Simulation summary

Q: What does r²SCAN+D3(BJ) give for Al2SeS in P-6m2?
A: The calculated VBM–CBM gap is 1.60 eV.

Q: What does PBEsol give for Mo3IrCuAl3 in P3m1 (biaxially strained by +2% in the (0001) plane)?
A: The lattice strain perpendicular to the (0001) planes is -1.195 %.